Calculations on HfO2 (Pca21) (polar orthorhombic structure, axes b < c < a, in tension along [010], other stresses relaxed) with DFT (r2SCAN) yield an effective elastic modulus of the slowest sound wave at tensile strain ε = 15% of 4.4 GPa.